Computed values

[DFT-PBEsol] niobium(II) sulfide (P3m1), Na on the Nb site (Na_Nb), 1-in-18 replacement: substitution energy = 0.33 eV
[DFT (r2SCAN)] MgSc2Ni (P4/mmm), Pb substituting for Mg, 1 in 8: substitution energy = -1.27 eV
[DFT (LDA)] iridium(IV) oxide (P42/mnm), Nb on the Ir site (Nb_Ir), 1-in-8 replacement (remark: doubtful: it includes the strain energy of another functional's geometry): substitution energy = -5.23 eV
[hybrid DFT (HSE06)] Al3 Rh1 Ru3 Ti1 (P4mm), Mn on the Ti site (Mn_Ti), 1-in-4 replacement (remark: doubtful): substitution energy = 1.86 eV